Task: estimate the optB88-vdW//rev-vdW-DF2 result for CF2O* → CFO* + F* on Rh(100) (remark: not checked against measurements).
Answer: reaction energy at infinite separation of the adsorbed species -0.92 eV